First-principles data

r²SCAN-D4/SMD//B3LYP-D4 predicts that the splitting of the Si–O linkage of Si(OSiH$_{3}$)$_{2}$(NH$_{2}$)-OSiH$_{3}$ (a molecular model of silicon oxynitride) by a molecule of H$_{3}$PO$_{4}$ in aqueous media (1 M etchant, 3 more waters treated explicitly, associative channel) (remark: this method missed its lab check) has a Gibbs free energy of association of the separated reactants into the reactant complex at 25 °C of 5.2 kJ mol⁻¹, a Gibbs free energy difference ΔG at 25 °C of transition state 1 (Si-O formation accompanied by H transfer) with respect to the sum of the isolated reactants of 36.4 kJ mol⁻¹, a free-energy difference at 25 °C (first intermediate, an adduct, minus separated reactants) of -25.7 kJ mol⁻¹, a Gibbs free energy change ΔG on going from the separated reactants to the second TS (Si–O bond formation) at 25 °C of 23.0 kJ mol⁻¹, a ΔG(separated reactants → adduct Int2) at 25 °C of -0.6 kJ mol⁻¹ and a relative free energy of TS3 (3 H transfers, 25 °C, isolated reactants = 0) of 12.0 kJ mol⁻¹. transition-state theory on optB88-vdW//r²SCAN+rVV10 predicts that bis(cyclopentadienyl)ruthenium adsorbed on a full inhibitor layer of (dimethylamino)trimethylsilane (bound by SiMe3(NMe2) → SiC5H14N* + ½ H2; 1.9 per nm²) on bare ruthenium(0001) (surface cell area 1.57 nm²) (remark: not checked against measurements; with estimated vibrations) has an Arrhenius activation energy E$_{a}$,des for desorption of the intact molecule, T = 250 °C of 0.55 eV, a 150 °C rate constant for desorption as the intact molecule, as log10(k/s⁻¹) of 9.7, a 250 °C rate constant for desorption as the intact molecule, as log10(k/s⁻¹) of 11.0 and a 350 °C rate constant for desorption as the intact molecule, as log10(k/s⁻¹) of 11.8. RPBE on r²SCAN geometries gives nickel substituting for molybdenum (Ni$_{Mo}$) in molybdenum hemicarbide (Pbcn) (remark: not checked against measurements) an E$_{sol}$(Ni), μ_Ni = E$_{bulk}$(Ni), μ_Mo = E$_{bulk}$(Mo) of 1.09 eV. r²SCAN+rVV10 gives the reaction Ru(dmbd)(CO)3 → Ru(dmbd)(CO)2* + CO (Ru(dmbd)(CO)3 = tricarbonyl(2,3-dimethylbutadiene)ruthenium) on hydroxylated m-ZrO$_{2}$(-111) with 4.5 bridging OH/nm² (surface cell area 1.33 nm²) a Ru–O separation at the saddle point for the bond that forms of 2.66 Å, a Ru–C separation at the saddle point for the bond that breaks of 2.54 Å, a lower bound on the magnitude of the imaginary vibrational frequency at the transition state of 115 cm^-1 and a ZPE correction to the transition-state energy, relative to the separated reactants of -0.01 eV. RPBE + transition-state theory with r²SCAN vibrations gives pentatungsten trisilicide (I4/mcm) (W-rich by 0.2 at.%) (remark: the same calculation in r2SCAN missed its lab check on diffusion in compounds; leaves out a mechanism that could be faster; a lower path may exist) an in-plane (basal) diffusion activation energy Q of W at 300 °C (net atomic transport, not tracer) of 4.72 eV, a log10 D of W (D in cm²/s, net transport, not tracer) at 100 °C, perpendicular to the c axis of -63.4, a log10 D of W (D in cm²/s, net transport, not tracer) at 300 °C, perpendicular to the c axis of -41.1 and a log10 D of W (D in cm²/s, net transport, not tracer) at 400 °C, perpendicular to the c axis of -35.0. optB88-vdW//rev-vdW-DF2 gives SiHF$_{3}$* on Si-terminated C54-TiSi$_{2}$(111) (remark: the same calculation in rev-vdW-DF2 missed its lab check on binding energies; a pose with a barely broken bond is lower; some starts fell apart, so it may be short-lived) a ΔG of adsorption at 200 °C and a pressure of 10 Pa, harmonic adsorbate model of 0.84 eV, a ΔG of adsorption at 300 °C and a pressure of 10 Pa, harmonic adsorbate model of 1.05 eV and a ΔG of adsorption at 400 °C and a pressure of 10 Pa, harmonic adsorbate model of 1.26 eV. HSE06-D3//r²SCAN+rVV10 gives XeF$_{2}$ on 4H-SiC(0001) terminated by one OH group per surface Si atom (molecularly adsorbed at 1.02 per nm²) (remark: not checked against measurements; an idealized termination) an E$_{slab}$+ads − E$_{slab}$ − E$_{ads}$,free of -0.32 eV. DD-RSH-CAM gives indium substituting for zirconium (In$_{Zr}$) in zirconium(IV) silicate (I4$_{1}$/amd) a nearest-neighbor In-O distance (charge state +1) of 2.08 Å, a Δr(In) from the lattice site, q = +1 of 0.27 Å, a nearest-neighbor In-O distance (charge state 0) of 2.13 Å, a Δr(In) from the lattice site, q = 0 of 0.14 Å, a nearest-neighbor In-O distance (charge state -1) of 2.18 Å and a Δr(In) from the lattice site, q = -1 of 0.00 Å. optB88-vdW//rev-vdW-DF2 gives CH on Al/Sc-terminated Al$_{3}$Sc(111) at an initial Al adatom coverage of 13.8 × 10¹⁴ cm⁻² (supercell area of 1.16 nm²) (remark: the same calculation in rev-vdW-DF2 missed its lab check on clean surfaces) a reaction energy of formation from gaseous CH$_{4}$ and gaseous H$_{2}$ of 0.56 eV and a change in adsorption energy relative to the clean surface (positive = weaker binding) of -0.65 eV. HSE06 predicts that V_O with added N near the a-HfO$_{2}$/a-InGaZn$_{4}$O$_{7}$ interface (at a depth of 1.0 Å in amorphous HfO$_{2}$ from interface 1) (remark: one site in one model; not checked against measurements) has an E$_{b}$(N) at constant q = 0 (vs. free N atom, E$_{b}$ > 0 means bound) of 5.10 eV. RPBE on r²SCAN geometries predicts that interstitially incorporated Cu in amorphous TiN (relaxed from the largest voids, site-averaged) (remark: the same calculation in r2SCAN missed its lab check; a learned potential made the glass; the glass settled further at some sites; single hops understate the barrier to diffusion) has an E$_{m}$ of the easiest single hop of 1.07 eV and a solution energy at the saddle point of the lowest-barrier hop, relative to bulk Cu of 2.44 eV. HSE06 predicts that Al_W in W(110)/a-HfO$_{2}$/W(110) (O excess of 6.2 nm⁻²) (electrode termination layer at interface 1, bonded to 2 O and 6 W atoms, sheet density 8.8×10¹³/cm²) (remark: one site in one model; includes a wider rearrangement of the stack; only its sign was checked against measurements) has a shift of the metal/oxide barrier for electrons (positive toward higher effective work function) of 0.00 eV. scalar-relativistic ωB97M-V gives the H + K system (two neutral atoms in free space) (ΔE = E$_{pair}$ − ΣE_atom, lowest electronic state identified) (remark: not checked against measurements) an energy relative to the separated atoms at R = 0.05 Å of 3924.9 eV, an energy relative to the separated atoms at R = 0.07 Å of 2515.9 eV, an energy relative to the separated atoms at R = 0.1 Å of 1507.7 eV, an energy relative to the separated atoms at R = 0.125 Å of 1068.2 eV, an energy relative to the separated atoms at R = 0.15 Å of 796.4 eV and an energy relative to the separated atoms at R = 0.2 Å of 493.5 eV. r²SCAN+rVV10 predicts that Al/Nb co-doped tetragonal HfO$_{2}$ (P42/nmc) with 6.25% Al and 6.25% Nb on the cation sites (ε$_{xx}$ = ε$_{yy}$ = 0% referred to the polar phase's (001) plane, this phase's own lowest-energy orientation, one SQS realization, Hf$_{28}$Al$_{2}$Nb$_{2}$O$_{64}$) (remark: not checked against measurements; the tetragonal cell is distorted, and is tetragonal only on average) has a ⟨ε$_{∞}$⟩ of 4.70. r2SCAN gives Ir (Fm-3m) (in tension along [111], other stresses relaxed) a minimum phonon frequency over q-points commensurate with a small supercell at a tensile strain of 5% (excluding acoustic modes at Γ, imaginary given as negative) of 2.10 THz and a minimum phonon frequency over q-points commensurate with a small supercell at a tensile strain of 7.5% (excluding acoustic modes at Γ, imaginary given as negative) of -0.23 THz. ωB97M-V/C-PCM//B3LYP-D4 with no outer waters and a literature proton hydration energy gives the acid dissociation C$_{3}$H$_{4}$NS⁺ ⇌ C$_{3}$H$_{3}$NS + H⁺ in water (ligand, in any protonation state: thiazole) (remark: the same calculation in ωB97M-V/SMD missed its lab check) a −log K$_{a}$ at 25 °C of -1.2. DD-RSH-CAM gives N on O's site in monoclinic HfO2 (P21/c) (on the 4e site with 3 Hf + 1 O neighbours at a mean 2.19 Å) (remark: this method missed its lab check on levels) a zero-phonon line for electron capture in charge state 0 of 3.82 eV, a Franck–Condon shift for electron capture at charge 0 of 1.24 eV, an average phonon energy ⟨ħω⟩ for electron trapping at a defect of charge 0 of 51 meV, a lower limit on the Huang–Rhys factor for electron capture by a center of charge 0 of 24.2, a classical electron capture barrier ΔE$_{b}$ (initial charge 0) of 1.33 eV and an emission maximum assuming radiative electron capture by a center of charge 0 of 2.58 eV. harmonic transition-state theory on RPBE//rev-vdW-DF2 gives the H-transfer step from adsorbed SiH$_{2}$Cl$_{2}$ to the Ni(111) surface, SiH$_{2}$Cl$_{2}$* → SiHCl$_{2}$* + H* (remark: it probably has a faster way to split; no saddle, as the path falls straight to the products; a reactant or product has no intact minimum) a log₁₀(k_−1/s⁻¹), reverse step, per site with θ = 1 for each reacting adsorbate, T = 300 °C of 8.4. CCSD(T)//ωB97X-D3(BJ) gives the dissociative attachment process e + WF$_{2}$ → F + WF⁻ in the gas phase (remark: not checked against measurements; a ground state's spin is unsure) a reaction threshold energy from thermochemistry at 0 K of 5.05 eV. HSE06 on r²SCAN geometries gives an In atom (bonded to 5 O; 2.90 Å from the defect) at interstitial H (charge -1; as a hydroxyl; nearest metals Ga at 2.3 Å, Zn at 2.4 Å, Zn at 2.7 Å, Ga at 2.8 Å and In at 2.9 Å) in amorphous InGaZnO4 of low density (5.53 g/cm³) (remark: such values missed their lab check, which had only other elements; a learned potential made the glass; metals trap two of the electrons, and in HSE06 such forms are almost never as stable as charge +1) a C_Q(¹¹⁵In) of -67 MHz. HSE06 ΔSCF on r²SCAN+rVV10 geometries predicts that a Si atom (in Cl2H2NSi; bonded to N and 2 Cl, and to O of the surface) of the adsorbed product of the step O-SiCl3* + NH3 → O-SiCl2(NH2)* + HCl (earlier: SiCl4 binds at O-H and loses Cl as HCl) on α-cristobalite SiO2(101) with 4.9 single silanols per nm² (coverage 0.61 per nm²) (remark: its lab check passed, but had no case like this; the product may have lower forms) has a Si 2p3/2 core ionization energy (relative to the vacuum level of the surface with no adsorbate, calibrated using one experimental peak) of 109.04 eV and a Si 2p3/2 CLS relative to the substrate component of 0.35 eV. ωB97M-V//PBE0-D3(BJ) predicts that the gas-phase reaction Al(vinyl)3 → AlH(vinyl)2 + C2H2 (remark: not checked against measurements) has an enthalpy of reaction at 298 K of 181.6 kJ mol⁻¹, a reaction Gibbs free energy at 298 K and 1 bar of 139 kJ mol⁻¹, a reaction Gibbs free energy at 500 K and 1 bar of 108 kJ mol⁻¹ and a reaction Gibbs free energy at 700 K and 1 bar of 77 kJ mol⁻¹. r²SCAN with HSE06 band edges gives the silicon interstitial (Si$_{i}$) in ordered Hf$_{0.5}$Zr$_{0.5}$O$_{2}$ (P-1) (atomically ordered alloy, growth limit most favourable to defect formation, silicon chemical potential of -0.02 eV measured from the element) (remark: a lower state may be missing; not checked against measurements) a formation energy at the VBM for charge state +2 of -3.38 eV, a formation energy at the VBM for charge state +1 of 1.06 eV and a formation energy at the VBM for charge state 0 of 5.06 eV. PBE0-D3(BJ) on r²SCAN+rVV10 geometries predicts that the reaction Al-O + NH3 → Al-NH2 + H-O of one molecule with one Al-O bond in amorphous Al2O3 (at one 1.91 Å bond picked as typical, with the attacked Al bonded to 5 O, and the leaving O to 4 Al at angles of 91°, 92° and 156° to the bond) (remark: a learned potential made the glass) has a calculated band gap at Γ of the host cell before the molecule is added of 6.40 eV. rev-vdW-DF2 gives the reaction Ta(NH2)Cl4* → Ta(NH2)Cl3* + Cl* on N-terminated ε-TaN(10-11) a stretched Ta-Cl bond length in the TS geometry (bond breaking) of 3.08 Å, an absolute value of the transition-state imaginary frequency, frozen slab of 75 cm^-1, a Bader charge on the adsorbate in the transition state (net) of -0.96 e and a ΔZPE‡ (forward) of -0.01 eV. r²SCAN+rVV10 predicts that HfCl4 adsorbed on bare β-Si3N4(10-10) (coverage 0.76 per nm², intact) (remark: partly dissociated, with a bond stretched by over 18%; at best metastable, as a reacted form is lower in r2SCAN+rVV10) has a distortion energy of the surface on adsorption of 2.29 eV, an adsorbate preparation energy of 4.18 eV, a ΔE$_{int}$ of the deformed adsorbate and slab of -8.41 eV, a dispersion component of the adsorption energy from the nonlocal correlation functional of -0.55 eV, a zero-point vibrational energy difference upon adsorption of 0.04 eV and a highest harmonic vibrational frequency of the adsorbate of 494 cm^-1. r2SCAN gives an O atom (bonded to 1 Ga and 3 Zn; 2.86 Å from the defect) at interstitial H (charge -1; as H on metal; nearest metals Zn at 1.6 Å, Zn at 1.7 Å, Zn at 2.9 Å, Ga at 3.0 Å and Zn at 3.2 Å) in amorphous ternary oxide containing gallium and zinc in a mole ratio of 1 to 2 (remark: not checked against measurements; a learned potential made the glass; usually not the lowest form at this charge; without the cell's charged background, about 0.2 eV higher per unit of positive charge; with the core hole its sign may differ) an initial-state oxygen 1s core-electron binding energy minus its mean value in the film without defects of 0.48 eV and an initial-state contribution to the O 1s binding energy shift, referenced to the same atom with no defect present of -0.20 eV. optB88-vdW//rev-vdW-DF2 predicts that the reaction AlH3F* → AlH2F* + H* on W(110) (remark: the same calculation in rev-vdW-DF2 missed its lab check) has a forward barrier E$_{a}$,fwd, referenced to the adsorbed reactant of 0.07 eV. r²SCAN+rVV10 gives one N2 molecule in organosilicate glass (SiCOH) with two methyl groups to three Si (modelled as Si27C18O45H54) (at one cell's lowest site, centred 2.72 Å from the nearest atom of the undisturbed glass, closest contact N to H 2.64 Å, at rest) (remark: the glass is a bond-switching model) a total Bader charge of the molecule of -0.02 e, an intramolecular bond length of 1.112 Å, a max. glass-atom displacement of 0.28 Å and a distortion energy of the glass matrix of 0.02 eV. harmonic transition-state theory on r²SCAN+rVV10//rev-vdW-DF2 gives the decomposition of surface-bound Al(CH$_{3}$CH(CH$_{2}$)CH$_{3}$)F to adsorbed Al(CH$_{3}$CH(CH$_{2}$)CH$_{3}$) and an adsorbed fluorine atom on the aluminum-terminated (110) face of γ-TiAl (remark: the same calculation in rev-vdW-DF2 missed its lab check on barriers; the slab's lower magnetic state isn't used) a log10 of the forward rate coefficient in s⁻¹ at 200 °C of 7.5, a log10 of the forward rate coefficient in s⁻¹ at 300 °C of 8.5, a log10 of the forward rate coefficient in s⁻¹ at 400 °C of 9.1 and a log₁₀(k_−1/s⁻¹), reverse step, per site with θ = 1 for each reacting adsorbate, T = 300 °C of 11.4. TASK on r²SCAN geometries predicts that SiGe (F-43m) with Bi on 6.25% of the Si sites (1.5×10²¹ cm⁻³) (ordered alloy, periodic array of neutral dopants, at the undoped r2SCAN lattice, no spin-orbit coupling) (remark: the same calculation in HSE06 missed its lab check) has a calculated electron-induced band gap change in the pristine host (jellium model, equal carrier density) of -0.048 eV. ωB97X-D3(BJ) predicts that gaseous AlHPh (name: hydrido(phenyl)aluminium) has a Hirshfeld charge q(Al) of 0.34 e, a Hirshfeld (stockholder) charge of the terminal H directly attached to the central Al of -0.16 e, a Hirshfeld charge on the phenyl ligand of -0.17 e, a net Hirshfeld spin population at the Al site of 0.81, a Hirshfeld spin population of the monatomic H ligand on the central Al of 0.09 and a Hirshfeld spin population on the phenyl ligand of 0.10.